DFT results

With DFT (LDA), we obtain for β-gallium telluride (remark: doubtful: it includes the strain energy of another functional's geometry) a relative total energy (P-6m2 phase taken as zero) of 0.48 meV atom⁻¹.

Calculations on boron nitride (BN) in P63/mmc (relaxed from the NiAs structure type) with PET-OMat-S (machine-learned potential) (remark: doubtful: it includes the strain energy of another functional's geometry) yield a relative total energy (P-6m2 phase taken as zero) of 1858 meV atom⁻¹.

Calculations on AuCu in Pm-3m with PET-OMAD-S (machine-learned potential) yield a relative total energy (P-6m2 phase taken as zero) of -66.33 meV atom⁻¹.

With DFT (PBE), we obtain for ScAlN2 in Pna21 (remark: doubtful: it includes the strain energy of another functional's geometry) a relative total energy (P-6m2 phase taken as zero) of -111.1 meV atom⁻¹.

Calculations on TiTa in Pm-3m with PW91 (remark: doubtful: it includes the strain energy of another functional's geometry) yield a relative total energy (P-6m2 phase taken as zero) of -37.45 meV atom⁻¹.

With DFT (PBEsol), we obtain for YAgO2 in P-6m2 (P3m1 starting geometry) (remark: doubtful: it includes the strain energy of another functional's geometry) a relative total energy (P-6m2 phase taken as zero) of 0.35 meV atom⁻¹.

With PET-OMat-S (machine-learned potential), we obtain for TiCo in R-3m a relative total energy (P-6m2 phase taken as zero) of -25.79 meV atom⁻¹.

Calculations on TiV in Cmmm with DFT (LDA) (remark: doubtful: it includes the strain energy of another functional's geometry) yield a relative total energy (P-6m2 phase taken as zero) of -104.4 meV atom⁻¹.

Calculations on ordered Mg0.5Zn0.5O in P3m1 with DFT (PBEsol) yield a relative total energy (P-6m2 phase taken as zero) of -4.23 meV atom⁻¹.

With PBE+D3(BJ), we obtain for hexagonal gallium(II) sulfide (P63/mmc starting geometry) a relative total energy (P-6m2 phase taken as zero) of 0.40 meV atom⁻¹.

Calculations on orthorhombic beryllium silicon nitride with DFT (PBEsol) (remark: doubtful: it includes the strain energy of another functional's geometry) yield a relative total energy (P-6m2 phase taken as zero) of -1114 meV atom⁻¹.

Calculations on indium monotelluride (InTe) in R3m with DFT (LDA) (remark: doubtful: it includes the strain energy of another functional's geometry) yield a relative total energy (P-6m2 phase taken as zero) of -0.87 meV atom⁻¹.